tetragonal MgCd$_2$ZnTe$_4$ (I-4, tetragonal)
functional: PET-OMat-S (machine-learned potential)
shear modulus (Hill average): 14.78 GPa
Young's modulus (Hill average): 38.99 GPa
elastic constant C11: 47.76 GPa
elastic constant C12: 29.81 GPa
elastic constant C13: 29.84 GPa
elastic constant C33: 48.03 GPa

tetragonal LaSi$_2$NbO$_8$ (I-4m2, tetragonal)
functional: DFT-PBEsol
shear modulus (Hill average): 66.82 GPa
Young's modulus (Hill average): 178.7 GPa
elastic constant C11: 330.6 GPa
elastic constant C12: 51.05 GPa
elastic constant C13: 122.5 GPa

CoNiSi4 (P4/mmm)
functional: DFT-PBE
shear modulus (Hill average): 74.59 GPa
Young's modulus (Hill average): 194.6 GPa
energy of mixing from NiSi2 and CoSi2 in the Fm-3m structure: -36.77 meV/atom

trigonal InGaN$_2$ (P3m1, trigonal)
functional: GFN1-xTB (tight binding)
shear modulus (Hill average): 37.61 GPa
Young's modulus (Hill average): 98.51 GPa
elastic constant C11: 136.9 GPa
elastic constant C12: 59.81 GPa
elastic constant C13: 54.66 GPa
elastic constant C33: 165.6 GPa